{"compound": "Ga2BP3(11-20) surface", "space_group": "P3m1", "system": "3.6 Å film", "method": "TM", "ionization potential (IP) [eV]": 5.75}
{"compound": "Sb4Se3Te3", "system": "neutral Te vacancy (site 1 of 3) in a sheet, 20-atom cell", "method": "DFT-LDA", "remark": "doubtful", "ionization potential (IP) [eV]": 5.24}
{"compound": "AlLiP2S6", "system": "Te incorporated on the P sublattice in a sheet, 1 in 8", "method": "DFT (PBEsol)", "ionization potential (IP) [eV]": 5.56}
{"compound": "PtSr2H6(110) surface", "space_group": "Cmce", "system": "5.1 Å film", "method": "vdW-DF-cx", "ionization potential (IP) [eV]": 4.31}
{"compound": "Ba2Bi2O2Te3", "space_group": "C2/m", "system": "(010) surface, 8.7 Å film", "method": "HSE06 hybrid DFT", "ionization potential (IP) [eV]": 4.60}
{"compound": "Ti2Ga2O7(010) surface", "space_group": "P21/c", "system": "9.8 Å film", "method": "r2SCAN meta-GGA", "ionization potential (IP) [eV]": 7.54}
{"compound": "Ga2STe2(100) surface", "space_group": "Imm2", "system": "12.3 Å film", "method": "r2SCAN meta-GGA", "ionization potential (IP) [eV]": 5.72}
{"compound": "CrBaO4(001) surface", "space_group": "Cmcm", "system": "4.0 Å film", "method": "r2SCAN meta-GGA", "ionization potential (IP) [eV]": 6.94}
{"compound": "Ge3SeTe2", "space_group": "P3m1", "system": "(11-20) surface, 4.1 Å film", "method": "HSE06 hybrid DFT", "ionization potential (IP) [eV]": 5.23}
{"compound": "BeCdSe2", "space_group": "Pmc21", "system": "(010) surface, 13.9 Å film", "method": "HSE12s", "ionization potential (IP) [eV]": 5.99}
{"compound": "Li2HOCl", "space_group": "P4mm", "system": "free-standing 2D crystal, 1 layer", "method": "r²SCAN+D3(BJ)", "remark": "doubtful", "ionization potential (IP) [eV]": 8.94}
{"compound": "AgYSe2(10-10) surface", "space_group": "P-3m1", "system": "13.9 Å film", "method": "HISS", "ionization potential (IP) [eV]": 6.07}
{"compound": "BaTiF6", "system": "(11-20) film, about 7 Å thick, with H for the outermost F", "method": "HSE06 hybrid DFT", "ionization potential (IP) [eV]": 7.38}
{"compound": "CoLuH3(100) surface", "space_group": "Cmcm", "system": "3.5 Å film", "method": "HSE06 hybrid DFT", "ionization potential (IP) [eV]": 2.85}
{"compound": "Ni5O8(100) surface", "space_group": "C2/m", "system": "13.5 Å film", "method": "r²SCAN+rVV10", "remark": "not the ground state", "ionization potential (IP) [eV]": 5.52}
{"compound": "PtTiSe4", "space_group": "C2/m", "system": "free-standing 2D crystal, 3 layers", "method": "optB86b-vdW", "ionization potential (IP) [eV]": 5.47}